Simulation summary

Formula  Space group  Case  Theory  Remark  Result
Ca2Zn4GaGe3  P-4m2  -  r2SCAN meta-GGA  -  universal elastic anisotropy (A_U) 1.0
dolomite-type SrMgC2O6  -  at 300 K  r2SCAN meta-GGA  -  κ_L along a 3.1 W/mK; lattice thermal conductivity along the b axis 3.1 W/mK; lattice part of the thermal conductivity along c 2.2 W/mK
Ag2HgGeSeS3  Cm  -  GW (G0W0@r2SCAN)  -  calculated band gap 1.13 eV
InHg2Ca3  P4/mmm, #123  -  r2SCAN meta-GGA  -  electric field gradient V_zz at Hg 5.57 ×10²¹ V/m²; EFG asymmetry parameter η at the Hg site 0.00; magnitude of C_Q(Hg) 52.1 MHz; highest pure quadrupole resonance frequency of mercury 26.0 MHz
ZrCaO3  Cmcm, #63  hole transport  HSE06 + spin-orbit coupling  -  300 K Seebeck coefficient when doped to 1e+18 carriers per cubic centimeter 689 μV K⁻¹; 300 K Seebeck coefficient when doped to 1e+19 carriers per cubic centimeter 492 μV K⁻¹; 300 K Seebeck coefficient when doped to 1e+20 carriers per cubic centimeter 304 μV K⁻¹; 300 K Seebeck coefficient when doped to 1e+21 carriers per cubic centimeter 160 μV K⁻¹
Au2BaGeSe2S2  C2, #5  -  r2SCAN+rVV10  -  magnitude of C_Q(Au) 563 MHz; highest pure quadrupole resonance frequency of gold 282 MHz; EFG asymmetry parameter η at the Ge site 0.86
Au2Pd9Nb  P4/mmm, #123  Au-197 Moessbauer spectrometry  r2SCAN meta-GGA  -  Mössbauer quadrupole splitting of gold 0.27 mm/s; electric field gradient V_zz at Au 2.54 ×10²¹ V/m²; EFG asymmetry parameter η at the Au site 0.00
Be2SrN2  I4/mcm, #140  O substitutional on N (O_N), in the growth that favours it most  r2SCAN with HSE06 band edges  further charges may be stable  E_form (E_F at midgap) -0.41 eV
Nb2Mg4O9  P-3c1, #165  Cl substitutional on O (Cl_O), site 12g at 0.03 0.35 0.92  r2SCAN with HSE06 band edges  -  donor ionization energy (1+/0) 0.86 eV; (0/1−) level's depth below the conduction band minimum 0.53 eV
6H-perovskite Ir2TiBa3O9  -  -  r2SCAN meta-GGA  -  Curie point 124 K; quadratic spin-wave dispersion coefficient 199 meV Å²; exchange stiffness A 0.79 pJ/m
Hg2GeO4  Fddd  F on O's site, in equilibrium with the phases into which the crystal would decompose  r2SCAN+rVV10 with HSE06 band edges  -  E_form (E_F at midgap) 0.16 eV
pyrochlore Sc2Si2O7  Fd-3m, #227  Ni substitutional on Sc (Ni_Sc)  r2SCAN with HSE06 band edges  -  unpaired electron number in the q = -3 state 0.00
RbLiOs2O8  C2/m  189Os Mössbauer spectrum  r2SCAN meta-GGA  -  quadrupole coupling eQV_zz at the Os site -7.00 mm/s; electric field gradient V_zz at Os -9.83 ×10²¹ V/m²; EFG asymmetry parameter η at the Os site 0.38
La5Ru  C2/m  -  r2SCAN meta-GGA  -  electric field gradient V_zz at Ru -17.6 ×10²¹ V/m²; EFG asymmetry parameter η at the Ru site 0.18; magnitude of C_Q(Ru) 196 MHz; highest pure quadrupole resonance frequency of ruthenium 58.4 MHz
MnSi2  P4/mmm, #123  -  r2SCAN + spin-orbit coupling  -  orbital moment of Mn for a-axis magnetisation 0.035 μ_B
Ni3PtSi4  Pm  -  r2SCAN meta-GGA  -  electric field gradient V_zz at Pt 9.65 ×10²¹ V/m²; EFG asymmetry parameter η at the Pt site 0.11
Lu3B5O12  Pmna, #53  Lu self-interstitial (Lu_i)  r2SCAN with HSE06 band edges  -  (1−/2−) level's depth below the conduction band minimum 0.06 eV
ScIrAl2  Cmcm  193Ir Mössbauer spectrum  r2SCAN meta-GGA  -  Mössbauer quadrupole splitting of iridium -1.19 mm/s; electric field gradient V_zz at Ir -7.75 ×10²¹ V/m²; EFG asymmetry parameter η at the Ir site 0.03
beta-Ca2SiO4  -  conduction electrons  r2SCAN + spin-orbit coupling  -  600 K Seebeck coefficient when doped to 1e+21 carriers per cubic centimeter -23 μV K⁻¹
CuZnO3H3Cl  P21/m, #11  at 300 K  r2SCAN+rVV10  -  median group velocity of heat-carrying phonons along the direction of highest thermal conductivity 2.3 km/s; median lifetime of heat-carrying phonons along the direction of highest thermal conductivity 7.0 ps
Rb2ScNpS4  P2/m  -  r2SCAN+rVV10  -  mean atoms-in-molecules (AIM) basin volume for Rb 26.9 Å^3; mean atoms-in-molecules (AIM) basin volume for Sc 10.8 Å^3; mean atoms-in-molecules (AIM) basin volume for Np 20.8 Å^3; mean atoms-in-molecules (AIM) basin volume for S 31.2 Å^3
LaZn4 on an AlGaSb2(001) substrate  -  -  r2SCAN meta-GGA  -  interfacial energy -0.58 J m⁻²
amorphous Ge30Ga7Te63  -  -  r2SCAN with HSE06's shift  a learned potential made the glass; this method failed a lab check: Tauc gap, between like materials  calculated Tauc optical gap 0.554 eV
Y2SrS4  Cmcm, #63  hole transport  HSE06 + spin-orbit coupling  -  maximum S²σ/τ at 600 K 16 ×10¹⁰ W/(m K² s); maximum S²σ/τ at 900 K 29 ×10¹⁰ W/(m K² s)